DFT results

Q: What does ωB97X-D3(BJ) give for gaseous Si(GeH3)F3⁻ (doublet, anion of: trifluoro(germyl)silane)?
A: The largest F-Si-Ge angle is 156 degrees.